First-principles data

- InOF (Pmmn): HSE06 calculated least direct gap 3.18 eV, calculated band gap with spin-orbit coupling 3.01 eV